SrMg6La5 (001) surface [Immm], thickness t = 8.4 Å
functional: DFT (PBEsol)
surface formation energy: 0.89 J m-2

awaruite (Ni3Fe), Ge_{Ni} defect, 1 in every 24 substituted
functional: WC
remark: doubtful
total magnetization of the cell: 37.77 μ_B

Ti2ZnSb3 [P-4m2], Cd_{Zn} defect, 1 in every 4 substituted
functional: HISS
electronic density of states near the Fermi level (within about 0.4 eV): 0.444 states/eV per atom

PdAu2 (11-20) surface [R-3m], thickness t = 8.5 Å
functional: HSE06 hybrid DFT
remark: doubtful: it includes the strain energy of another functional's geometry
surface formation energy: 1.23 J m-2

KZnSb [P-6m2], In substituting for Zn, 1 in 8
functional: HLE16
remark: doubtful: the moment doesn't fit the electron count, so bands are partly filled on this k-mesh
total magnetization of the cell: 0.556 μ_B
largest atomic spin magnetic moment: 0.156 μ_B

LiAgAlGaS4 [I-4]
functional: optB88-vdW
hole effective mass m_h* harmonically averaged over directions: 1.574 m0
ΔE_mix vs. I-4 LiAgAl2S4 and I-4 LiAgGa2S4: 2.447 meV/atom

TiMo3 (010) surface [Immm], thickness t = 4.4 Å
functional: r2SCAN meta-GGA
WF: 4.44 eV

ordered In0.8Al0.2P0.8Sb0.2 (100) surface [I-4m2], thickness t = 4.2 Å
functional: HSEsol+SOC
calculated electronic band gap: 1.53 eV

Y5AgSeS3 [Cm]
functional: r2SCAN meta-GGA
formation energy per atom: -1.82 eV atom⁻¹

ordered Hf2.5Ti1.5Mo3 [Pm]
functional: HSE06 hybrid DFT
calculated electronic band gap: 0.00 eV

Ta2Ti3C5 (010) surface [Immm], thickness t = 8.7 Å
functional: r2SCAN+D3(BJ)-ATM
electronic density of states near the Fermi level (within about 0.2 eV): 0.219 states/eV per atom

Ga2Al4AsSb5 [C2], neutral V_{Sb} defect (site 1 of 5), 36-site supercell
functional: r2SCAN+D3(BJ)-ATM
remark: doubtful: the moment doesn't fit the electron count, so bands are partly filled on this k-mesh
total magnetization of the cell: 0.833 μ_B
largest atomic spin magnetic moment: 0.100 μ_B